DD-r²SCAN predicts that Ti on Y's site in cubic Y2O3 (Ia-3) (on the Y site with 6 O neighbours at a mean 2.28 Å, net spin 1 μB at charge 0 and 2 μB at charge -1) (remark: the host also self-traps holes; such values missed their lab check) has an emission linewidth at 0 K for hole capture by the -1 charge state of 0.66 eV.
rev-vdW-DF2 predicts that SiHOC(CF3)(CHC(CF3)(O))_ad → hfac_ad + SiH_ad at the iridium (100) surface (hfac: hexafluoroacetylacetonate) has an O-Si separation at the saddle point for the dissociating bond of 1.81 Å, a modulus of the imaginary harmonic frequency of the transition structure on a rigid slab of 100 cm^-1, a Bader charge on the adsorbate in the transition state (net) of -0.01 e and a zero-point vibrational energy correction to the forward reaction barrier of -0.04 eV.
r²SCAN on HSE06 geometries predicts that the point defect Se(O) in monoclinic HfO2 (#14) (charge -1, spin 1/2, on the O site with 3 Hf at a mean 2.08 Å, about C1 symmetry, nucleus: Hf with 7 O at 2.05 to 2.27 Å, 3.09 Å from the atom with the most spin) has a net spin within the atom's Voronoi cell of 0.168 electrons.
hybrid DFT (HSE06) gives the V(Se)–V(Se) complex in ZnSe (lowest-energy configuration for each charge state) (remark: not checked against measurements) a ΔEf (q = 0) at a hydrostatic volume change ΔV/V0 = +1.5% of 93 meV, an E_f(ε) − E_f(0) for charge state q = 0, biaxial strain ε = -2% in the (001) plane, most favorable orientation of -242 meV, an E_f(ε) − E_f(0) for charge state q = 0, biaxial strain ε = +2% in the (001) plane, most favorable orientation of 40 meV, a ΔE_form (-1% strain, uniaxial stress ∥ [110], q = 0, most stable orientation) of -81 meV and a ΔE_form (+1% strain, uniaxial stress ∥ [110], q = 0, most stable orientation) of 5 meV.
detailed balance with unit sticking on r²SCAN+rVV10//rev-vdW-DF2 gives SiF2I2* on Co/Si-terminated CoSi2(110) (remark: the same calculation in rev-vdW-DF2 missed its lab check on binding energies) a log10 of the thermal desorption rate constant k_des in s⁻¹ at 200 °C of 8.1, a log10 of the thermal desorption rate constant k_des in s⁻¹ at 300 °C of 9.6 and a log10 of the thermal desorption rate constant k_des in s⁻¹ at 400 °C of 10.6.
rev-vdW-DF2 gives the band of the O-H stretch of hydrogen-bonded OH bonded to Si (one mode per cell) at the reacting site before the step O-Ru(C5H5)* + H2O + H2O → O-Ru(OH)* + CpH + H2O (earlier: RuCp2 binds at O-H and loses Cp as CpH) on α-cristobalite SiO2(101) with 4.9 single silanols per nm² (1.6 nm² cell) (remark: not checked against measurements) an integrated IR absorption intensity per cell, polarised along the surface normal of 23 km/mol.
DFT (r2SCAN) gives a Ga atom (with a share of the trapped electrons; neighbours O at 1.85, 1.89 and 1.96 Å; nearest metal In at 2.63 Å; 1.43 Å from the defect) at an O vacancy (charge 0; the missing O was bonded to 1 In and 2 Ga; nearest metals Ga at 1.4 Å, In at 1.9 Å, Ga at 2.2 Å, In at 3.6 Å and Ga at 3.7 Å) in amorphous In-Ga oxide (In:Ga = 1:1) (remark: not checked against measurements; a learned potential made the glass; with the core hole its sign may differ) a ΔEB(Ga 1s, initial state) with respect to the pristine-film Ga average of 0.15 eV and an initial-state Ga 1s core-level binding energy shift relative to the same atom in the defect-free structure of 0.23 eV.
transition-state theory on ωB97M-V//r²SCAN+rVV10 gives the reaction PH3(g) + CH3* → PH2* + CH4(g) (exchange with a surface group; the molecule's H atom bonds to the surface group's C atom, and the rest of the molecule stays on the surface) at a surface Ga atom at the trench's edge on otherwise clean (001) surface of GaAs in the β2(2×4) structure (neighbouring As site occupied by H, cell area 2.55 nm²) (remark: not checked against measurements) a log rate (base 10, s⁻¹ per free site) with the gas at 1 Torr as the initial state, at 400 °C of -4.3, a log rate (base 10, s⁻¹ per free site) with the gas at 1 Torr as the initial state, at 550 °C of -3.1, a log rate (base 10, s⁻¹ per free site) with the gas at 1 Torr as the initial state, at 700 °C of -2.3, a common logarithm of the rate constant in s⁻¹ for the adsorbed reactant to cross the barrier at 400 °C of 0.9, a common logarithm of the rate constant in s⁻¹ for the adsorbed reactant to cross the barrier at 550 °C of 2.9 and a common logarithm of the rate constant in s⁻¹ for the adsorbed reactant to cross the barrier at 700 °C of 4.4.
rev-vdW-DF2 gives Pt(CH3)2(cod) adsorbed on Pt(111) (cod: 1,5-cyclooctadiene) a ΔZPE of adsorption of -0.03 eV, a sum of net atomic Bader charges over the adsorbate of 0.49 e, an adsorption-induced work function shift Δφ for a surface area of 1.69 nm² per adsorbate of -1.31 eV and an ω_max of the adsorbate (harmonic) of 3051 cm^-1.
r²SCAN+rVV10 with HSE06 band edges gives the point defect Ni(Ga) in tetragonal ordered Ga0.5Al0.5Sb (#115) (ordered alloy) (remark: a charge may not be stable; this method missed its lab check) a lowest stable defect charge state of -2 e.
harmonic transition-state theory on RPBE//rev-vdW-DF2 predicts that the reaction Mo((CH3)3CN)2(N(CH3)2)2* → Mo(CH3C(CH2)(CH3)N)((CH3)3CN)(N(CH3)2)2* + H* on Si-terminated tetragonal MoSi2(112) precovered with 19.4 Mo per nm² (supercell area of 1.65 nm²) (remark: an adsorbed state may be short-lived; may be too fast, as any rise to the separated fragments isn't counted) has a decadic logarithm of the forward rate coefficient in s⁻¹ at 200 °C of 7.8, a decadic logarithm of the forward rate coefficient in s⁻¹ at 300 °C of 8.7 and a decadic logarithm of the forward rate coefficient in s⁻¹ at 400 °C of 9.4.
r²SCAN-D4//ωB97X-D3(BJ) predicts that the product complex of the gas-phase abstraction Sc(acac)3 + OH → Sc(CH3C(O)CHC(CH2)O)(acac)2 + H2O (doublet; acac: acetylacetonate) (remark: not checked against measurements) has a ΔH(298 K) relative to separated reactants of -137.7 kJ mol⁻¹.
hybrid DFT (HSE06) predicts that a vanadium dopant on a Si site in beta-Si3N4 (#176) (charge -1, spin 1, about Cs symmetry, nucleus: V with 4 N at 1.88 to 1.94 Å, part of the defect and with the most spin) (remark: transition-metal guests' couplings missed their lab check; the orbital term is left out, and may be large) has a principal ⁵¹V hyperfine coupling constant of smallest magnitude of -60.7 MHz, an intermediate-magnitude principal value of the ⁵¹V hyperfine tensor of -95.2 MHz, a largest-magnitude principal value of the ⁵¹V hyperfine tensor of -131 MHz and a core spin-polarization contribution to A_iso(⁵¹V) of -224 MHz.
HSE06-D3(BJ)//r²SCAN+rVV10 with a ωB97M-V cluster correction predicts that the etch step (*Si)3SiCl + H2O(g) → (*Si)3Si(OH) + HCl(g) (H2O replacing Cl) on Si(111) surface with each topmost Si atom bonded to one Cl atom (cell area 1.15 nm²) (remark: r2SCAN+rVV10 missed its lab check on barriers) has an activation barrier relative to the adsorbed reactants of 1.18 eV, an E(TS) − E(separated reactants) of 1.08 eV, a reverse barrier from the adsorbed products of 1.17 eV and an overall energy barrier (largest increase from any state to a subsequent one, including desorption) of 1.18 eV.
DFT (r2SCAN) gives substitutional Ni on Sc sites at the Σ5 (310)[001] STGB in L1₂ Al3Sc (solute coverage 1.89 atoms/nm²) a smallest distance between an nickel atom and any aluminum atom of 2.29 Å, a smallest distance between an nickel atom and any scandium atom of 2.60 Å and an extra boundary-normal displacement of the grains compared with the clean boundary (positive = expansion) of -0.07 Å.
r²SCAN on HSE06 geometries predicts that Zn at the B position in boron nitride (F-43m) (charge +1, spin 1, about C3v symmetry, nucleus: B with 4 N at 1.54 to 1.57 Å, 1.54 Å from the atom with the most spin, mean of 6 alike) has a ¹¹B quadrupolar coupling constant CQ of 0.24 MHz and a net spin within the atom's Voronoi cell of 0.000 electrons.
hybrid DFT (HSE06) gives Co on Ti's site in rutile TiO2 (P42/mnm) (charge -2, spin 3/2, about D2h symmetry, nucleus: Co with 6 O at 2.05 to 2.08 Å, part of the defect and with the most spin) (remark: transition-metal guests' couplings missed their lab check; the orbital term is left out, and may be large) a ⁵⁹Co Fermi contact coupling constant of -169 MHz and an anisotropic ⁵⁹Co hyperfine parameter b (A∥ = a + 2b) of -24.5 MHz.
r²SCAN on HSE06 geometries gives Ti on Hf's site next to a vacancy of Hf in HfSiO4 (I41/amd) (charge -1, spin 1/2, about C1 symmetry, nucleus: Ti with 7 O at 1.81 to 2.15 Å, part of the defect, 4.0 Å from the atom with the most spin) (remark: this charge is never the stable one) a net spin within the atom's Voronoi cell of -0.001 electrons.
r²SCAN on HSE06 geometries gives the Y(Zr)–Cl(O) complex in monoclinic ZrO2 (charge -1, spin 1/2, on the O site with 3 Zr at a mean 2.09 Å, about C1 symmetry, nucleus: Zr with 6 O at 2.09 to 2.29 Å and 1 Cl at 2.46 Å, with the most spin) (remark: not checked against measurements) a ⁹¹Zr nuclear quadrupole coupling constant (NQCC) of -26.5 MHz.
RPBE predicts that a single In adatom at an A step (with a square microfacet) of Zn(0001) (remark: the same calculation in r2SCAN+rVV10 missed its lab check on barriers) has a step-edge diffusion barrier (hopping along the step's foot) of 0.055 eV, a barrier for adatom descent by rolling over the step edge, from the upper-edge site of 0.122 eV and a step-descent barrier by exchange, from the upper step edge of 0.066 eV.
DFT (PBEsol) predicts that the band of the N-C stretch of CH2 bonded to C and N (mixed with the N-C stretch of CH3 bonded to N; 2 modes per cell) at the reacting site after the step N-H* + Hf(NEtMe)4 → N-Hf(NEtMe)3* + HNEtMe on AlN(10-10) surface with each top-layer Al capped by one NH2 and each top-layer N by one H (0.9 nm² surface cell) (remark: the product may have lower forms) has an average interatomic distance in the bonds that stretch of 1.450 Å.
r²SCAN on HSE06 geometries gives B on C's site next to Ge on Si's site in 4H-SiC (P63mc) (4H polytype, charge +1, spin 1, on the hexagonal site of Si and the quasi-cubic site of C, about C1 symmetry, nucleus: Si with 3 C at 1.87 to 1.89 Å and 1 B at 1.99 Å, 1.99 Å from the atom with the most spin) (remark: the ground state is unsure; the isotropic part lacks core polarization) a ²⁹Si Fermi contact term of 2.53 MHz and a b(²⁹Si) (A∥ = a + 2b) of -7.57 MHz.
DFT (r2SCAN) predicts that a Zn atom (with a share of the trapped electrons; neighbours O at 1.95, 1.98 and 2.03 Å; nearest metal Zn at 2.48 Å; 2.08 Å from the defect) at an O vacancy (charge 0; the missing O was bonded to 1 Ga and 3 Zn; nearest metals Zn at 1.4 Å, Zn at 1.8 Å, Zn at 2.1 Å, Ga at 2.2 Å and Ga at 3.5 Å) in amorphous ternary oxide containing gallium and zinc in a mole ratio of 1 to 1 (remark: a learned potential made the glass) has a gain ΔNs in sphere-integrated s-state occupation, referenced to the same atom in the defect-free system of 0.04.
optB88-vdW//rev-vdW-DF2 gives CH2CHCHCH* dissociation to CH2CHCCH* + H* at the (100) surface of rhodium (remark: the same calculation in rev-vdW-DF2 missed its lab check) a forward activation barrier from the adsorbed reactant of 0.38 eV.
LAK on r²SCAN geometries gives an O atom (bonded to 1 In, 1 Ga and 2 Zn at 1.89 to 2.18 Å) in amorphous oxide with a metal composition of In:Ga:Zn = 2:1:3 (defect-free, melt-quenched sample 4) (remark: such values missed their lab check; a learned potential made the glass) a ¹⁷O quadrupolar coupling constant C_Q of -2.73 MHz.
PBEsol on r²SCAN geometries gives platinum interstitial in amorphous Al2O3 (in charge state +1, EF = (E_VBM + E_CBM)/2, averaged over the most favourable site per cell) (remark: not checked against measurements; a learned potential made the glass) an insertion energy relative to bulk Pt of 3.46 eV and a solution energy referenced to the isolated Pt atom of -2.95 eV.
optB88-vdW//rev-vdW-DF2 gives the reaction Al(EtCp)I* → AlI* + (EtCp)* on Al-terminated NiAl(100) (remark: the same calculation in rev-vdW-DF2 missed its lab check; an adsorbate's ring lies on the surface, and has nearly left its metal; the barrier may be far too high, as the path may not begin at the reactant's lowest pose) a forward activation barrier from the adsorbed reactant of 0.58 eV.
PBE0-D3(BJ)/SMD//B3LYP-D4 predicts that Si-N bond breaking by H2PO4⁻(aq) in SiCN modeled as a Si(CH2SiH3)(OH)2-NHSiH3 cluster (microsolvated by 3 extra waters, 1 mol/L etchant, associative route) (remark: this method missed its lab check; the change with temperature is unreliable; ωB97M-V's Si-N barriers are far below those from measured etch rates) has a lg(k/s⁻¹) per bond from Eyring theory at 80 °C and c(etchant) = 1 mol/L of 2.5 and a lg(k/s⁻¹) per bond from Eyring theory at 160 °C and c(etchant) = 1 mol/L of 2.5.
r²SCAN+rVV10 predicts that a wurtzite-phase Ga0.67Sc0.33N (0001) layer between two grounded N-terminated HfN (111) contacts (8-cation-layer film, minority cations ordered in zigzag chains, NaCl-type HfN electrodes strained to the film's lattice, monodomain, sharp interfaces) (remark: not checked against measurements) has an average out-of-plane polar cation–anion displacement in the bulk of 0.58 Å.
HSE06 ΔSCF on r²SCAN geometries predicts that the nearest metal to an H on metal at an O vacancy holding two H (charge +2) in amorphous ternary oxide containing gallium and zinc in a mole ratio of 2 to 1 (remark: not checked against measurements; a learned potential made the glass; without the cell's charged background, about 0.2 eV higher per unit of positive charge; most sites include a lasting rearrangement of the glass) has a Ga 2p core-level shift (CLS) averaged over 7 Ga sites and referenced to the mean Ga binding energy in the defect-free film of 0.28 eV, a lower end of the range of Ga 2p binding-energy shifts ΔEb at 7 Ga sites (zero at the Ga mean of the film without defects) of -0.10 eV, a Ga 2p chemical shift with respect to the average Ga 2p binding energy in the defect-free film, highest of 7 sites where that atom is gallium of 0.78 eV, a relative Ga 2p binding energy (Ga mean in the defect-free film set to zero), mean across the 4 sites with 3 O + 1 H coordination of 0.17 eV and a relative Ga 2p binding energy (Ga mean in the defect-free film set to zero), mean across the 3 sites with 4 O + 1 H coordination of 0.43 eV.
r²SCAN on HSE06 geometries gives W on Hf's site next to a vacancy of Zr in HfZrO4 (Pc) (polar orthorhombic phase, Hf and Zr in alternate (001) planes, charge -1, spin 1/2, about C1 symmetry, nucleus: W with 7 O at 1.82 to 2.38 Å, part of the defect, 4.86 Å from the atom with the most spin) (remark: transition-metal guests' couplings missed their lab check; this charge is never the stable one; the isotropic part lacks core polarization; in a test radical the isotropic part was over 25% off the all-electron value) an anisotropic ¹⁸³W hyperfine coupling constant b (A∥ = a + 2b) of 0.03 MHz.
BEEF-vdW on rev-vdW-DF2 geometries predicts that an ordered monolayer of the amine C18H39N (R-NH2 → RNH2*, R = octadecyl) on Al(111) (clean surface) (remark: not checked against measurements; a thicker slab binds a little more weakly; a small difference, which magnifies errors) has a reaction energy ΔEr per molecule inserted into the monolayer (from 3.63 to 4.15 molecules/nm², negative if downhill) of -0.5 eV and a reaction energy ΔEr per molecule inserted into the monolayer (from 4.15 to 4.84 molecules/nm², negative if downhill) of -0.2 eV.